Calculated properties

formula & space group & case & theory & result & experiment \\
\hline
CsTmCdTe3 & Cmcm & - & r²SCAN+rVV10 & density 6.05 g cm⁻³; energy above the convex hull of competing phases -17 meV per atom & density 6.036 g/cm³ (orthorhombic, X-ray density) \\
trigonal As$_2$Lu$_3$Se & P$\bar{3}$m1, no. 164 & - & r²SCAN+rVV10 & density 9.32 g cm⁻³; energy above the convex hull of competing phases 9 meV per atom; cohesive energy 5.58 eV/atom; density of states at the Fermi level 0.22 per eV per atom & - \\
Hg8Te7S & F-43m & - & r²SCAN+rVV10 & density 7.83 g cm⁻³; energy above the convex hull of competing phases 21 meV per atom; cohesive energy 1.81 eV/atom; density of states at the Fermi level 0.01 per eV per atom & - \\
beta1-InMg$_3$ & - & - & r²SCAN+rVV10 & density 3.54 g cm⁻³; energy above the convex hull of competing phases -11 meV per atom; cohesive energy 2.14 eV/atom; density of states at the Fermi level 0.40 per eV per atom & - \\
Sb2Te2S & R-3m & - & optB86b-vdW & density 5.93 g cm⁻³; energy above the convex hull of competing phases -8 meV per atom & - \\
cubic Ge$_{32}$NSe$_{31}$ & Pm$\bar{3}$m, no. 221 & - & r²SCAN & density 5.70 g cm⁻³; energy above the convex hull of competing phases 143 meV per atom; cohesive energy 3.33 eV/atom; density of states at the Fermi level 0.12 per eV per atom & - \\
cubic La$_4$Si$_3$ & I$\bar{4}$3d, no. 220 & - & r²SCAN & density 5.21 g cm⁻³; energy above the convex hull of competing phases -18 meV per atom; cohesive energy 5.01 eV/atom; density of states at the Fermi level 0.03 per eV per atom & - \\
orthorhombic Ca$_2$In & Pnma, no. 62 & - & r²SCAN & density 3.37 g cm⁻³; energy above the convex hull of competing phases -2 meV per atom; cohesive energy 2.66 eV/atom; density of states at the Fermi level 0.64 per eV per atom & - \\
hexagonal CaHg$_3$ & P6$_3$/mmc, no. 194 & - & r²SCAN & density 10.85 g cm⁻³; energy above the convex hull of competing phases -26 meV per atom; cohesive energy 1.30 eV/atom; density of states at the Fermi level 0.41 per eV per atom & - \\
orthorhombic HfN$_6$Ti$_4$ & Cmcm, no. 63 & - & LDA & density 7.13 g cm⁻³; energy above the convex hull of competing phases 12 meV per atom; density of states at the Fermi level 0.33 per eV per atom & - \\
trigonal AuBi$_3$Se$_2$ & P$\bar{3}$m1, no. 164 & - & r²SCAN & density 9.55 g cm⁻³; energy above the convex hull of competing phases 26 meV per atom; cohesive energy 2.77 eV/atom; density of states at the Fermi level 0.37 per eV per atom & - \\
VCr & Pm-3m & - & r²SCAN & density 6.70 g cm⁻³; energy above the convex hull of competing phases 29 meV per atom; cohesive energy 4.05 eV/atom; density of states at the Fermi level 0.96 per eV per atom & - \\
TbIrSi & Pnma & - & r²SCAN & density 11.69 g cm⁻³; energy above the convex hull of competing phases -14 meV per atom; density of states at the Fermi level 0.36 per eV per atom & - \\
monoclinic MgPb$_{24}$Sn$_8$Te$_{32}$ & Cm, no. 8 & treated as non-magnetic & r²SCAN+rVV10 & density 7.60 g cm⁻³; cohesive energy 3.25 eV/atom & - \\
orthorhombic Hf$_2$N$_3$Na & Cmcm, no. 63 & - & r²SCAN & density 8.07 g cm⁻³; energy above the convex hull of competing phases 100 meV per atom; cohesive energy 6.26 eV/atom & - \\
orthorhombic Cs$_2$Te (cesium telluride) & Pnma, no. 62 & - & r²SCAN+rVV10 & density 4.48 g cm⁻³; energy above the convex hull of competing phases -164 meV per atom; cohesive energy 2.61 eV/atom & density 4.3 g/cm³ (pycnometric) \\